orthorhombic Ca3Ir2Ga3 (Pnma) by r2SCAN => mean Bader basin volume (Ca) 14.7 Å³, mean Bader basin volume (Ir) 30.8 Å³, mean Bader basin volume (Ga) 22.7 Å³